First-principles data

formula  symmetry  theory  result
SrMgPt2Sn  I-4m2, no. 119  DFT-r2SCAN  mean Bader charge on strontium atoms 1.44 e; mean Bader charge on magnesium atoms 1.57 e; mean Bader charge on platinum atoms -1.64 e; mean Bader charge on tin atoms 0.28 e
Ca5Y  P4/mmm  DFT-r2SCAN  mean Bader charge on calcium atoms 0.37 e; mean Bader charge on yttrium atoms -1.83 e
Bi2ZrS5  Cmcm, no. 63  r2SCAN+rVV10  mean Bader charge on bismuth atoms 1.45 e; mean Bader charge on zirconium atoms 2.20 e; mean Bader charge on sulfur atoms -1.02 e
Zr3V4Fe2  P-1, no. 2  DFT-r2SCAN  mean Bader charge on zirconium atoms 1.14 e; mean Bader charge on vanadium atoms -0.15 e; mean Bader charge on iron atoms -1.41 e
MgFe2Pt9  P4/mmm, no. 123  DFT-r2SCAN  mean Bader charge on magnesium atoms 1.66 e; mean Bader charge on iron atoms 1.05 e; mean Bader charge on platinum atoms -0.42 e
NbMnPd14  P4/mmm, no. 123  DFT-r2SCAN  mean Bader charge on niobium atoms 1.58 e; mean Bader charge on manganese atoms 0.99 e; mean Bader charge on palladium atoms -0.18 e
La6Ir4Ag  Cmcm, no. 63  DFT-r2SCAN  mean Bader charge on lanthanum atoms 1.35 e; mean Bader charge on iridium atoms -1.73 e; mean Bader charge on silver atoms -1.23 e
YMgRh4In2  P4/mmm, no. 123  DFT-r2SCAN  mean Bader charge on yttrium atoms 1.64 e; mean Bader charge on magnesium atoms 1.60 e; mean Bader charge on rhodium atoms -1.03 e; mean Bader charge on indium atoms 0.43 e